Simulation summary

We ran HSE06 on monoclinic Al6 Ga1 Hf4 Zn5 (Cm, monoclinic) (close pair) (remark: doubtful: the average over energy may be far from the value at the Fermi level itself, and can even change the other way) and found that its DOS within ~0.4 eV of E_F is 0.230 states/eV per atom.

We ran PBEsol on rhombohedral Ba1 Ge1 Ni2 (R-3m, rhombohedral) (remark: without LO-TO splitting) and found that its highest-frequency Γ mode without LO–TO splitting is 263 1/cm.